Simulation summary

In2Al2P3As (space group Fmm2), Zn substituting for Al, 1 in every 8 substituted; r²SCAN; cell parameter a 8.057 Å; unit-cell edge length b 8.105 Å; cell parameter along the c axis 11.53 Å; mean dopant–neighbour distance over the 4 closest atoms 2.406 Å; atomic volume change ΔΩ/Ω0 -0.104 %
Ga4NPAs2 (space group Amm2); r²SCAN; cell parameter a 3.775 Å; unit-cell edge length b 7.548 Å; cell parameter along the c axis 10.66 Å
Hf2ZrTiS8 (space group P1), N substituting for S (site 8 of 8), 1 in every 16 substituted; r2SCAN+D3(BJ); cell parameter a 3.565 Å; unit-cell edge length b 6.178 Å; cell parameter along the c axis 11.96 Å; mean dopant–neighbour distance over the 3 closest atoms 2.057 Å; atomic volume change ΔΩ/Ω0 -3.018 %
VNbO4 (space group Cmm2); GGA-PBEsol; cell parameter a 6.568 Å; unit-cell edge length b 6.659 Å; cell parameter along the c axis 2.953 Å; density ρ 5.344 g/cc; mean distance to the closest neighbouring atom 1.950 Å; shortest interatomic distance 1.932 Å
Sr3As2 (space group P-3m1); GGA-PBEsol; cell parameter a 5.214 Å; cell parameter along the c axis 6.728 Å; density ρ 4.327 g/cc; mean distance to the closest neighbouring atom 3.135 Å; mean interatomic distance between arsenic and its 8 nearest neighbouring atoms 3.249 Å
RbICl6 (space group Cm); GGA-PBEsol; cell parameter a 23.84 Å; unit-cell edge length b 7.854 Å; cell parameter along the c axis 13.57 Å
PbTe3 (space group P4/nmm), Bi substituting for Pb, 1 in every 8 substituted; r²SCAN; cell parameter a 4.464 Å; cell parameter along the c axis 13.61 Å; mean dopant–neighbour distance over the 6 closest atoms 3.154 Å; atomic volume change ΔΩ/Ω0 0.549 %
BaCu3O4 (space group Cmmm), Fe substituting for Cu (site 2 of 2), 1 in 12; GGA-PBEsol; cell parameter a 5.466 Å; unit-cell edge length b 10.96 Å; cell parameter along the c axis 3.929 Å; mean dopant–neighbour distance over the 4 closest atoms 1.833 Å; atomic volume change ΔΩ/Ω0 0.059 %
Nb2Pd3 (space group Fmmm); r²SCAN; cell parameter a 3.986 Å; unit-cell edge length b 3.988 Å; cell parameter along the c axis 20.01 Å; density ρ 10.55 g/cc; mean distance to the closest neighbouring atom 2.794 Å; mean interatomic distance between palladium and its 12 nearest neighbouring atoms 2.826 Å
SrTa4O11 (space group P6322), Ir substituting for Ta (site 2 of 2), 1 in 8; r²SCAN; cell parameter a 6.281 Å; cell parameter along the c axis 12.29 Å; mean dopant–neighbour distance over the 6 closest atoms 1.970 Å; atomic volume change ΔΩ/Ω0 -0.910 %
SrAg2Al3 (space group P6/mmm); r²SCAN; cell parameter a 5.627 Å; cell parameter along the c axis 4.414 Å
Si7C2Ge5 (space group C2); r²SCAN; cell parameter a 11.55 Å; unit-cell edge length b 5.215 Å; cell parameter along the c axis 8.172 Å